Simulation summary

Crystal	Space group	Method	Result
Cs2PdBr4 (cesium tetrabromopalladate)	P4/mmm	r²SCAN+rVV10	ΔHf -1.36 eV per atom
CrMn	Pm-3m	DFT (r2SCAN)	net spin moment 0.35 μB per atom
Ba3ZnTiWO9	P6_3mc	DFT (r2SCAN)	B0 123 GPa
CoF3 (cobalt(III) fluoride)	C2/c	hybrid DFT (HSE06)	computed Eg^dir 4.13 eV
LaGa4Al2	Immm	DFT (r2SCAN)	lightness (L*) 83; a* (CIELAB colour) -1; b* 3; C*ab 3
HfMnAs2	P-3m1	DFT (r2SCAN)	reflectivity (450 nm) 41 %; reflectivity (550 nm) 47 %; reflectivity (633 nm) 52 %; reflectivity (650 nm) 53 %
YAuZn4	Cmcm	DFT (r2SCAN)	interband imaginary permittivity ε″ at 0.5 eV 91; interband imaginary permittivity ε″ at 0.75 eV 64; interband imaginary permittivity ε″ at 1 eV 45; interband imaginary permittivity ε″ at 1.25 eV 38; interband imaginary permittivity ε″ at 1.5 eV 30; interband imaginary permittivity ε″ at 2 eV 14
MnTi4(PO4)6	R-3	r²SCAN+U	volume scaling exponent of the magnetic moment 0.00; bulk modulus under hydrostatic loading 113 GPa